CrB-type ZrSi by r2SCAN -> highest mode slope 5.3 cm-1/GPa, highest mode Gruneisen parameter 1.96, least Gruneisen parameter of modes from 50 cm-1 1.41, bulk modulus 149 GPa
Cd3MgO4 [P-43m, no. 215], T = 300 K by r2SCAN -> lattice thermal conductivity 10 W/(m K), isotopically pure lattice thermal conductivity 11 W/(m K), lattice thermal conductivity in 100 nm grains 6.3 W/(m K), lattice thermal diffusivity 4.6 mm²/s, isochoric heat capacity 2.26 MJ/(m³ K), heat capacity weighted anharmonic linewidth percent of frequency 1.2
LaPS [Pnma], at 300 K by r2SCAN -> frequency below which heat is carried (50%) 74 cm-1, frequency below which heat is carried (90%) 183 cm-1
SrV10O15 [Cmce] by r2SCAN+U -> rms displacement along one axis at 298 K (Sr) 0.175 Å, rms displacement along one axis at 298 K (V) 0.060 Å, rms displacement along one axis at 298 K (O) 0.070 Å
Ti5CaSr2Ba2O15 [Pm, no. 6] by HSE06 -> electronic permittivity 4.91, refractive index 2.22, birefringence 0.071, reflectance below the gap 0.143, electronic polarisability 41.5 Å³ per formula unit
Eu2RbBr5 [I4/mcm, no. 140] by r2SCAN+rVV10 -> rms displacement along one axis at 298 K (Rb) 0.159 Å, rms displacement along one axis at 298 K (Eu) 0.124 Å, rms displacement along one axis at 298 K (Br) 0.134 Å
BiAg5Se4 [Immm, no. 71] by HSE06 + SOC -> undoped conductivity over relaxation time (c, 300 K) 2.3e-05 ×10¹⁸ per Ω m s, undoped conductivity over relaxation time (c, 600 K) 0.0060 ×10¹⁸ per Ω m s, undoped conductivity over relaxation time (c, 900 K) 0.079 ×10¹⁸ per Ω m s
schafarzikite-type NiSb2O4 by r2SCAN+U and HSE06 -> highest polar longitudinal frequency 720 cm-1
Nb4AlC3 [P63/mmc], at 300 K by r2SCAN -> frequency below which heat is carried (50%) 178 cm-1, frequency below which heat is carried (90%) 230 cm-1
AlBaGeF [P4/nmm, no. 129], T = 300 K by r2SCAN -> frequency below which heat is carried (50%) 62 cm-1, frequency below which heat is carried (90%) 223 cm-1
antiperovskite BiMg3N by HSE06 + SOC -> undoped Seebeck coefficient (600 K) -66 μV/K, undoped Seebeck coefficient (900 K) -84 μV/K
hexagonal Nb5Si3 by r2SCAN (remark: has imaginary modes; without LO-TO splitting) -> top optical phonon 436 cm⁻¹